Computed values

Within r2SCAN, without spin-orbit coupling, over all directions, thortveitite-type Sc2Ge2O7 (space group C2/m) is found to have a CBM effective mass of 2.57 m_e.
Within r²SCAN, a (101) slab of ScOsB<sub>2</sub> (space group Pnma) is found to have a work function of 3.1 eV.
CaZrGeO<sub>5</sub> (space group P-1) was studied in r²SCAN, where its mean atomic volume equals 13 Å^3/atom.
Within r²SCAN, Zr<sub>6</sub>ZnBi<sub>2</sub> (space group P-62m) is found to have a mean atomic volume of 23 Å^3/atom.
Fe2Ni7 (space group P-31m) was studied in r²SCAN, where its ρ equals 8.91 g cm⁻³, its energy relative to the most stable decomposition products equals 79 meV/atom, its E<sub>coh</sub> equals 4.69 eV/atom and its N(E<sub>F</sub>) equals 0.78 per eV per atom.
A (150) slab of YSn<sub>2</sub> (space group Cmcm) was studied in r²SCAN, where its work function equals 4.0 eV.
Within r²SCAN, Ba<sub>2</sub>Cd<sub>6</sub>Ge<sub>3</sub> (space group P-62m) is found to have a magnetization M of 0.0 μB/atom.
ZnGeAsP (space group I2<sub>1</sub>2<sub>1</sub>2<sub>1</sub>) was studied in HSEsol, of the electrons alone, at long wavelengths, where its optical birefringence equals 0.045 and its refractive index equals 3.277.
Within the bands' velocities (r2SCAN, with PBEsol's spin-orbit correction), K2PtAg3 (space group R-3m) is found to have a plasma frequency (r2SCAN, with any SOC correction) of 4.03 eV.
Within r2SCAN+rVV10, CdAsP (space group C2) is found to have a mean atomic volume of 23 Å^3/atom.
GeTeS (space group P2<sub>1</sub>/c) was studied in r2SCAN+rVV10, where its lattice thermal conductivity κ<sub>a</sub> at room temperature from r2SCAN BTE calculations equals 1.24 W/m·K, its lattice contribution to the thermal conductivity along b at room temperature (Boltzmann transport, r2SCAN meta-GGA) equals 1.98 W/m·K, its r2SCAN BTE lattice thermal conductivity along c at room temperature equals 3.12 W/m·K, its Λ<sub>50</sub> at room temperature (phonon BTE, r2SCAN) equals 33.3 nm, its lattice contribution to the thermal conductivity at room temperature (directional average, single isotope per element, r2SCAN + BTE) equals 2.17 W/m·K and its four-phonon scattering fraction for heat-carrying modes at room temperature from the Boltzmann transport equation with r2SCAN equals 10.5 %.
Hf<sub>6</sub>C<sub>5</sub> (space group C2/m) was studied in r²SCAN, where its ρ<sub>ph</sub>(300 K) along the most conductive axis equals 14.78 μΩ cm.